DFT results

crystal	space group	theory	result
pyrite-type CoPS	-	LDA+U	highest Γ-point phonon frequency of the simulation cell 491.1 cm-1
Zr3TeS3Se2	Cm, monoclinic	r2SCAN+rVV10	highest Γ-point phonon frequency of the simulation cell 312.5 cm-1; ΔE_mix vs. Cm Zr3S4Se2 and Cm Zr3Te4Se2 11.20 meV/atom